zinc-blende AlP (space group F-43m), Si substitutional on P, charge state -1, free-carrier scattering neglected, defect concentration 1 × 10²⁰ cm⁻³ | PBEsol (partly with r2SCAN force constants) + T-matrix and Boltzmann transport (remark: the same calculation in r2SCAN missed its lab check on dopants that give free carriers; the defect's scattering is probably a little low; the change in the bonds probably reaches beyond the atoms calculated) | avg. phonon-defect relaxation rate 1/τ_def (f = 1 THz) 0.025 ns⁻¹ | avg. phonon-defect relaxation rate 1/τ_def (f = 1.5 THz) 0.14 ns⁻¹ | avg. phonon-defect relaxation rate 1/τ_def (f = 2 THz) 0.53 ns⁻¹ | avg. phonon-defect relaxation rate 1/τ_def (f = 3 THz) 11 ns⁻¹ | avg. phonon-defect relaxation rate 1/τ_def (f = 4 THz) 47 ns⁻¹ | avg. phonon-defect relaxation rate 1/τ_def (f = 6 THz) 34 ns⁻¹
monoclinic Ga2O3, H at an interstitial site, charge state +1, free-carrier scattering neglected, defect concentration 1 × 10²⁰ cm⁻³ | r2SCAN + T-matrix and Boltzmann transport (remark: this method missed its lab check on dopants that give free carriers; the defect's scattering is probably a little low) | avg. phonon-defect relaxation rate 1/τ_def (f = 1.5 THz) 0.33 ns⁻¹ | avg. phonon-defect relaxation rate 1/τ_def (f = 2 THz) 1.3 ns⁻¹ | avg. phonon-defect relaxation rate 1/τ_def (f = 3 THz) 6.8 ns⁻¹ | avg. phonon-defect relaxation rate 1/τ_def (f = 4 THz) 41 ns⁻¹ | avg. phonon-defect relaxation rate 1/τ_def (f = 6 THz) 45 ns⁻¹
4H-SiC, vacant C lattice site, 1×10²⁰ cm⁻³ defects of charge +2 on quasi-cubic C sites of the 4H lattice, ignoring scattering by free carriers | HSE06 (partly with r2SCAN force constants) + T-matrix and Boltzmann transport (remark: the same calculation in r2SCAN missed its lab check on dopants that give free carriers; the defect's scattering is probably a little low; from a small supercell, whose images affect the defect strongly; a lower structure may have been missed; this charge state may not be the stable one) | avg. phonon-defect relaxation rate 1/τ_def (f = 2 THz) 0.47 ns⁻¹ | avg. phonon-defect relaxation rate 1/τ_def (f = 3 THz) 3.4 ns⁻¹ | avg. phonon-defect relaxation rate 1/τ_def (f = 4 THz) 31 ns⁻¹ | avg. phonon-defect relaxation rate 1/τ_def (f = 6 THz) 230 ns⁻¹ | avg. phonon-defect relaxation rate 1/τ_def (f = 8 THz) 110 ns⁻¹ | avg. phonon-defect relaxation rate 1/τ_def (f = 12 THz) 110 ns⁻¹
cubic AlAs, C substitutional on As, charge state -1, free-carrier scattering neglected, defect concentration 1 × 10²⁰ cm⁻³ | HSE06 (partly with r2SCAN force constants) + T-matrix and Boltzmann transport (remark: the same calculation in r2SCAN missed its lab check on dopants that give free carriers; the defect's scattering is probably a little low) | avg. phonon-defect relaxation rate 1/τ_def (f = 0.5 THz) 0.014 ns⁻¹ | avg. phonon-defect relaxation rate 1/τ_def (f = 1 THz) 0.26 ns⁻¹ | avg. phonon-defect relaxation rate 1/τ_def (f = 1.5 THz) 1.7 ns⁻¹ | avg. phonon-defect relaxation rate 1/τ_def (f = 2 THz) 6.7 ns⁻¹ | avg. phonon-defect relaxation rate 1/τ_def (f = 3 THz) 53 ns⁻¹ | avg. phonon-defect relaxation rate 1/τ_def (f = 4 THz) 110 ns⁻¹
cubic In2O3, Fe substitutional on In, indium site of point symmetry S6, charge-neutral, total spin moment 5 μ_B per defect, defect density 1e20 cm⁻³ | r2SCAN + T-matrix and Boltzmann transport (remark: this method missed its lab check; leaves out scattering by the defect's spin or reorientation) | avg. phonon-defect relaxation rate 1/τ_def (f = 0.5 THz) 0.0060 ns⁻¹ | avg. phonon-defect relaxation rate 1/τ_def (f = 1 THz) 0.096 ns⁻¹ | avg. phonon-defect relaxation rate 1/τ_def (f = 1.5 THz) 0.50 ns⁻¹ | avg. phonon-defect relaxation rate 1/τ_def (f = 2 THz) 1.7 ns⁻¹ | avg. phonon-defect relaxation rate 1/τ_def (f = 3 THz) 16 ns⁻¹ | avg. phonon-defect relaxation rate 1/τ_def (f = 4 THz) 17 ns⁻¹
cubic diamond (C), N at an interstitial site, charge state +1, free-carrier scattering neglected, defect concentration 1 × 10²⁰ cm⁻³ | r2SCAN + T-matrix and Boltzmann transport (remark: this method missed its lab check on dopants that give free carriers) | avg. phonon-defect relaxation rate 1/τ_def (f = 4 THz) 2.9 ns⁻¹ | avg. phonon-defect relaxation rate 1/τ_def (f = 6 THz) 25 ns⁻¹ | avg. phonon-defect relaxation rate 1/τ_def (f = 8 THz) 180 ns⁻¹ | avg. phonon-defect relaxation rate 1/τ_def (f = 12 THz) 250 ns⁻¹ | avg. phonon-defect relaxation rate 1/τ_def (f = 16 THz) 160 ns⁻¹ | avg. phonon-defect relaxation rate 1/τ_def (f = 24 THz) 120 ns⁻¹
rutile SnO2 (space group P42/mnm), F on O's site, charge +1, no free-carrier scattering, 1e20 defects/cm³ | HSE06 (partly with r2SCAN force constants) + T-matrix and Boltzmann transport (remark: the same calculation in r2SCAN missed its lab check on dopants that give free carriers; the defect's scattering is probably a little low) | avg. phonon-defect relaxation rate 1/τ_def (f = 1.5 THz) 0.21 ns⁻¹ | avg. phonon-defect relaxation rate 1/τ_def (f = 2 THz) 0.87 ns⁻¹ | avg. phonon-defect relaxation rate 1/τ_def (f = 3 THz) 8.6 ns⁻¹ | avg. phonon-defect relaxation rate 1/τ_def (f = 4 THz) 15 ns⁻¹ | avg. phonon-defect relaxation rate 1/τ_def (f = 6 THz) 34 ns⁻¹ | avg. phonon-defect relaxation rate 1/τ_def (f = 8 THz) 47 ns⁻¹
wurtzite GaN, Li substitutional on Ga, charge state -2, free-carrier scattering neglected, defect concentration 1 × 10²⁰ cm⁻³ | r2SCAN + T-matrix and Boltzmann transport (remark: this method missed its lab check on dopants that give free carriers; the defect's scattering is probably a little low) | avg. phonon-defect relaxation rate 1/τ_def (f = 1 THz) 0.089 ns⁻¹ | avg. phonon-defect relaxation rate 1/τ_def (f = 1.5 THz) 0.44 ns⁻¹ | avg. phonon-defect relaxation rate 1/τ_def (f = 2 THz) 1.3 ns⁻¹ | avg. phonon-defect relaxation rate 1/τ_def (f = 3 THz) 6.6 ns⁻¹ | avg. phonon-defect relaxation rate 1/τ_def (f = 4 THz) 27 ns⁻¹ | avg. phonon-defect relaxation rate 1/τ_def (f = 6 THz) 66 ns⁻¹
wurtzite ZnO, Zr substitutional on Zn, charge state +2, free-carrier scattering neglected, defect concentration 1 × 10²⁰ cm⁻³ | PBEsol (partly with r2SCAN force constants) + T-matrix and Boltzmann transport (remark: the same calculation in r2SCAN missed its lab check on dopants that give free carriers; the defect's scattering is probably a little low; the change in the bonds probably reaches beyond the atoms calculated; the longest shear waves are probably too slow) | avg. phonon-defect relaxation rate 1/τ_def (f = 0.5 THz) 0.56 ns⁻¹ | avg. phonon-defect relaxation rate 1/τ_def (f = 1 THz) 8.2 ns⁻¹
alpha-Al2O3 (space group R-3c), N on O's site, neutral, 1 unpaired electron, 1e20 defects/cm³ | PBEsol (partly with r2SCAN force constants) + T-matrix and Boltzmann transport (remark: the same calculation in r2SCAN missed its lab check; leaves out scattering by the defect's spin or reorientation) | avg. phonon-defect relaxation rate 1/τ_def (f = 2 THz) 0.053 ns⁻¹ | avg. phonon-defect relaxation rate 1/τ_def (f = 3 THz) 0.30 ns⁻¹ | avg. phonon-defect relaxation rate 1/τ_def (f = 4 THz) 1.1 ns⁻¹ | avg. phonon-defect relaxation rate 1/τ_def (f = 6 THz) 9.8 ns⁻¹ | avg. phonon-defect relaxation rate 1/τ_def (f = 8 THz) 29 ns⁻¹ | avg. phonon-defect relaxation rate 1/τ_def (f = 12 THz) 47 ns⁻¹
diamond-cubic Ge (space group Fd-3m), substitutional Sb, charge state +1, free-carrier scattering neglected, defect concentration 1 × 10²⁰ cm⁻³ | r2SCAN + T-matrix and Boltzmann transport (remark: this method missed its lab check on dopants that give free carriers) | avg. phonon-defect relaxation rate 1/τ_def (f = 0.5 THz) 0.0065 ns⁻¹ | avg. phonon-defect relaxation rate 1/τ_def (f = 1 THz) 0.14 ns⁻¹ | avg. phonon-defect relaxation rate 1/τ_def (f = 1.5 THz) 1.6 ns⁻¹ | avg. phonon-defect relaxation rate 1/τ_def (f = 2 THz) 22 ns⁻¹ | avg. phonon-defect relaxation rate 1/τ_def (f = 3 THz) 15 ns⁻¹ | avg. phonon-defect relaxation rate 1/τ_def (f = 4 THz) 4.4 ns⁻¹
zinc-blende InP (space group F-43m), Au substitutional on In, neutral defect with 2 unpaired electrons, concentration 1 × 10²⁰ cm⁻³ | HSE06 (partly with r2SCAN force constants) + T-matrix and Boltzmann transport (remark: the same calculation in r2SCAN missed its lab check; leaves out scattering by the defect's spin or reorientation; from a small supercell, whose images affect the defect strongly) | avg. phonon-defect relaxation rate 1/τ_def (f = 0.5 THz) 14 ns⁻¹ | avg. phonon-defect relaxation rate 1/τ_def (f = 1 THz) 130 ns⁻¹ | avg. phonon-defect relaxation rate 1/τ_def (f = 1.5 THz) 88 ns⁻¹ | avg. phonon-defect relaxation rate 1/τ_def (f = 2 THz) 59 ns⁻¹ | avg. phonon-defect relaxation rate 1/τ_def (f = 3 THz) 43 ns⁻¹